Computed values

NH<sub>3</sub>* on Ir(111) bearing 2.5 pre-adsorbed N,N′-dimethylacetamidinate (Me-amd) ligands per nm², 1.61 nm² cell, Me-amd: N,N'-dimethylacetamidinate; rev-vdW-DF2; d<sub>min</sub>(N–Ir), adsorbate N to surface Ir 2.15 Å; longest intra-adsorbate N-H bond length 1.03 Å